Simulation summary

Formula	Space group	Case	Functional	Remark	Result
fcc aluminum	-	-	PBEsol + Boltzmann transport	-	phonon-limited electron mean free path at 295 K, calculated as ρλ divided by the phonon-limited resistivity 21.5 nm; current-weighted electron mean free path at 295 K 22.9 nm
L12 HfRh3	-	-	r2SCAN + SOC + Boltzmann transport	the same calculation in r2SCAN missed its lab check	phonon-limited electron mean free path at 295 K, calculated as ρλ divided by the phonon-limited resistivity 6.41 nm; current-weighted electron mean free path at 295 K 7.82 nm
LaNi2Si	R-3m, #166	-	r2SCAN + SOC + Boltzmann transport	the same calculation in r2SCAN missed its lab check	electron mean free path in the a direction at 295 K, as the ρλ product over the electron-phonon resistivity 7.54 nm; λc at 295 K, electron mean free path from (ρλ)_c/ρph,c 5.52 nm; current-weighted electron MFP along a at 295 K 8.37 nm; current-weighted electron MFP along c at 295 K 6.36 nm
LiRhIn2	Fm-3m, #225	-	r2SCAN + SOC + Boltzmann transport	the same calculation in r2SCAN missed its lab check	phonon-limited electron mean free path at 295 K, calculated as ρλ divided by the phonon-limited resistivity 10.7 nm; current-weighted electron mean free path at 295 K 11.2 nm
Ru2B3	P6_3/mmc, #194	-	PBEsol + Boltzmann transport	the same calculation in r2SCAN missed its lab check	electron mean free path in the a direction at 295 K, as the ρλ product over the electron-phonon resistivity 30.5 nm; λc at 295 K, electron mean free path from (ρλ)_c/ρph,c 23.5 nm; current-weighted electron MFP along a at 295 K 33.7 nm; current-weighted electron MFP along c at 295 K 26.0 nm
Rh2Si	Pnma, #62	-	r2SCAN + Boltzmann transport	this method missed its lab check; the mean free path is too short for Boltzmann transport to be reliable	electron mean free path in the a direction at 295 K, as the ρλ product over the electron-phonon resistivity 2.56 nm; b-axis electron mean free path at 295 K, ρλ/ρph 2.50 nm; λc at 295 K, electron mean free path from (ρλ)_c/ρph,c 2.68 nm; current-weighted electron MFP along a at 295 K 3.07 nm; b-axis electron mean free path at 295 K (current-weighted average) 3.09 nm; current-weighted electron MFP along c at 295 K 3.13 nm
CuAuSn	I4/mmm, #139	-	r2SCAN + SOC + Boltzmann transport	the same calculation in r2SCAN missed its lab check	electron mean free path in the a direction at 295 K, as the ρλ product over the electron-phonon resistivity 9.52 nm; λc at 295 K, electron mean free path from (ρλ)_c/ρph,c 9.29 nm; current-weighted electron MFP along a at 295 K 10.3 nm; current-weighted electron MFP along c at 295 K 9.77 nm
D022 tantalum trialuminide	-	tetragonal D0_22-ordered, space group I4/mmm (No. 139)	r2SCAN + SOC + Boltzmann transport	the same calculation in r2SCAN missed its lab check	electron mean free path in the a direction at 295 K, as the ρλ product over the electron-phonon resistivity 27.4 nm; λc at 295 K, electron mean free path from (ρλ)_c/ρph,c 16.7 nm; current-weighted electron MFP along a at 295 K 38.3 nm; current-weighted electron MFP along c at 295 K 24.6 nm
B2 MgAg	Pm-3m	-	r2SCAN + Boltzmann transport	this method missed its lab check	phonon-limited electron mean free path at 295 K, calculated as ρλ divided by the phonon-limited resistivity 25.2 nm; current-weighted electron mean free path at 295 K 26.5 nm
Li2PdAl	F-43m	-	r2SCAN + SOC + Boltzmann transport	the same calculation in r2SCAN missed its lab check	phonon-limited electron mean free path at 295 K, calculated as ρλ divided by the phonon-limited resistivity 11.0 nm; current-weighted electron mean free path at 295 K 11.6 nm
LiPdIn2	Fm-3m, #225	-	PBEsol + Boltzmann transport	the same calculation in r2SCAN missed its lab check	phonon-limited electron mean free path at 295 K, calculated as ρλ divided by the phonon-limited resistivity 12.3 nm; current-weighted electron mean free path at 295 K 13.4 nm
β-LiAg	Pm-3m, #221	-	PBEsol + Boltzmann transport	the same calculation in r2SCAN missed its lab check	phonon-limited electron mean free path at 295 K, calculated as ρλ divided by the phonon-limited resistivity 13.1 nm; current-weighted electron mean free path at 295 K 14.7 nm
Ca2MgPt2	Immm, #71	-	PBEsol + Boltzmann transport	the same calculation in r2SCAN missed its lab check	electron mean free path in the a direction at 295 K, as the ρλ product over the electron-phonon resistivity 16.6 nm; b-axis electron mean free path at 295 K, ρλ/ρph 15.5 nm; λc at 295 K, electron mean free path from (ρλ)_c/ρph,c 16.6 nm; current-weighted electron MFP along a at 295 K 17.7 nm; b-axis electron mean free path at 295 K (current-weighted average) 16.8 nm; current-weighted electron MFP along c at 295 K 18.6 nm
PdBi	P6_3/mmc, #194	-	r2SCAN + Boltzmann transport	this method missed its lab check	electron mean free path in the a direction at 295 K, as the ρλ product over the electron-phonon resistivity 9.53 nm; λc at 295 K, electron mean free path from (ρλ)_c/ρph,c 8.93 nm; current-weighted electron MFP along a at 295 K 9.85 nm; current-weighted electron MFP along c at 295 K 10.2 nm
C15 Al2Ca	Fd-3m	-	RPBE + Boltzmann transport	the same calculation in r2SCAN missed its lab check	phonon-limited electron mean free path at 295 K, calculated as ρλ divided by the phonon-limited resistivity 10.8 nm; current-weighted electron mean free path at 295 K 11.2 nm
LuNi2Ge2	I4/mmm, #139	-	RPBE + Boltzmann transport	the same calculation in r2SCAN missed its lab check	electron mean free path in the a direction at 295 K, as the ρλ product over the electron-phonon resistivity 3.80 nm; λc at 295 K, electron mean free path from (ρλ)_c/ρph,c 5.20 nm; current-weighted electron MFP along a at 295 K 4.83 nm; current-weighted electron MFP along c at 295 K 5.82 nm
LiIrAl2	Fm-3m, #225	-	PBEsol + Boltzmann transport	the same calculation in r2SCAN missed its lab check	phonon-limited electron mean free path at 295 K, calculated as ρλ divided by the phonon-limited resistivity 8.91 nm; current-weighted electron mean free path at 295 K 10.3 nm
A15 Mo3Al	Pm-3n	-	PBEsol + Boltzmann transport	the same calculation in r2SCAN missed its lab check	phonon-limited electron mean free path at 295 K, calculated as ρλ divided by the phonon-limited resistivity 7.69 nm; current-weighted electron mean free path at 295 K 8.20 nm
C15 ZrMo2	Fd-3m, #227	-	r2SCAN + Boltzmann transport	this method missed its lab check	phonon-limited electron mean free path at 295 K, calculated as ρλ divided by the phonon-limited resistivity 9.33 nm; current-weighted electron mean free path at 295 K 10.2 nm
SrPt3Al2	P6/mmm, #191	-	PBEsol + Boltzmann transport	the same calculation in r2SCAN missed its lab check; the lattice has imaginary phonons at 295 K in one or more functionals	electron mean free path in the a direction at 295 K, as the ρλ product over the electron-phonon resistivity 13.0 nm; λc at 295 K, electron mean free path from (ρλ)_c/ρph,c 14.5 nm; current-weighted electron MFP along a at 295 K 15.0 nm; current-weighted electron MFP along c at 295 K 15.9 nm
L12 ScPd3	-	-	RPBE + Boltzmann transport	the same calculation in r2SCAN missed its lab check	phonon-limited electron mean free path at 295 K, calculated as ρλ divided by the phonon-limited resistivity 9.89 nm; current-weighted electron mean free path at 295 K 14.5 nm
D022-TiGa3	I4/mmm, #139	-	r2SCAN + Boltzmann transport	this method missed its lab check	electron mean free path in the a direction at 295 K, as the ρλ product over the electron-phonon resistivity 12.3 nm; λc at 295 K, electron mean free path from (ρλ)_c/ρph,c 11.9 nm; current-weighted electron MFP along a at 295 K 13.0 nm; current-weighted electron MFP along c at 295 K 12.4 nm
B2 PdAl	-	-	r2SCAN + SOC + Boltzmann transport	the same calculation in r2SCAN missed its lab check	phonon-limited electron mean free path at 295 K, calculated as ρλ divided by the phonon-limited resistivity 10.9 nm; current-weighted electron mean free path at 295 K 14.4 nm
YCo2B2	I4/mmm, #139	-	PBEsol + Boltzmann transport	the same calculation in r2SCAN missed its lab check	electron mean free path in the a direction at 295 K, as the ρλ product over the electron-phonon resistivity 12.8 nm; λc at 295 K, electron mean free path from (ρλ)_c/ρph,c 11.5 nm; current-weighted electron MFP along a at 295 K 13.2 nm; current-weighted electron MFP along c at 295 K 12.3 nm
MgIn3	Pm-3m	-	RPBE + Boltzmann transport	the same calculation in r2SCAN missed its lab check	phonon-limited electron mean free path at 295 K, calculated as ρλ divided by the phonon-limited resistivity 10.3 nm; current-weighted electron mean free path at 295 K 10.7 nm
CsCl-type OsAl	-	-	RPBE + Boltzmann transport	the same calculation in r2SCAN missed its lab check	phonon-limited electron mean free path at 295 K, calculated as ρλ divided by the phonon-limited resistivity 8.15 nm; current-weighted electron mean free path at 295 K 8.64 nm
antifluorite dirhodium phosphide	-	-	r2SCAN + Boltzmann transport	this method missed its lab check	phonon-limited electron mean free path at 295 K, calculated as ρλ divided by the phonon-limited resistivity 24.8 nm; current-weighted electron mean free path at 295 K 25.3 nm
SrPd5	P6/mmm, #191	-	r2SCAN + Boltzmann transport	this method missed its lab check	electron mean free path in the a direction at 295 K, as the ρλ product over the electron-phonon resistivity 5.88 nm; λc at 295 K, electron mean free path from (ρλ)_c/ρph,c 4.28 nm; current-weighted electron MFP along a at 295 K 7.34 nm; current-weighted electron MFP along c at 295 K 4.98 nm
nickel monoboride (NiB)	Cmcm, #63	-	RPBE + Boltzmann transport	the same calculation in r2SCAN missed its lab check	electron mean free path in the a direction at 295 K, as the ρλ product over the electron-phonon resistivity 11.1 nm; b-axis electron mean free path at 295 K, ρλ/ρph 10.5 nm; λc at 295 K, electron mean free path from (ρλ)_c/ρph,c 9.68 nm; current-weighted electron MFP along a at 295 K 12.0 nm; b-axis electron mean free path at 295 K (current-weighted average) 11.1 nm; current-weighted electron MFP along c at 295 K 10.8 nm
Li2AgSn	F-43m, #216	-	r2SCAN + Boltzmann transport	this method missed its lab check	phonon-limited electron mean free path at 295 K, calculated as ρλ divided by the phonon-limited resistivity 13.5 nm; current-weighted electron mean free path at 295 K 14.3 nm
LiIrIn2	Fm-3m, #225	-	PBEsol + Boltzmann transport	the same calculation in r2SCAN missed its lab check	phonon-limited electron mean free path at 295 K, calculated as ρλ divided by the phonon-limited resistivity 11.0 nm; current-weighted electron mean free path at 295 K 12.0 nm
SrAg2Ge2	I4/mmm, #139	-	r2SCAN + Boltzmann transport	this method missed its lab check	electron mean free path in the a direction at 295 K, as the ρλ product over the electron-phonon resistivity 11.9 nm; λc at 295 K, electron mean free path from (ρλ)_c/ρph,c 13.3 nm; current-weighted electron MFP along a at 295 K 12.6 nm; current-weighted electron MFP along c at 295 K 13.6 nm